[r²SCAN] CrNi5 [Amm2]: density of states at the Fermi level = 1.31 per eV per atom